Calculated properties

A Ga atom (bonded to 4 O at 1.80 to 1.88 Å) in amorphous multicomponent oxide with In, Ga and Zn cations in a mole ratio of 3:1:2 (undefected host, quenched structure no. 3) was studied in HSE06 on r2SCAN geometries (remark: such values missed their lab check; a learned potential made the glass), where its C_Q(⁷¹Ga) equals 11.0 MHz.
an isolated surface vacancy on fcc-Ir(100) (supercell enlarged to 175 sites, unreconstructed) was studied in PBEsol (remark: the same calculation in r2SCAN missed its lab check on pure metals' adatoms), where its barrier height for migration equals 1.49 eV.